First-principles data

Within PBE, Cu2Sc [I4/mmm] (biaxial ε∥ = +1.6%, (001) plane) (remark: without LO-TO splitting) is found to have a highest-frequency Γ mode without LO–TO splitting of 253 cm⁻¹. Within MACE-MPA-0 (machine-learned potential), AlY4N5 [R-3m] (remark: without LO-TO splitting) is found to have a highest-frequency Γ mode without LO–TO splitting of 579 cm⁻¹.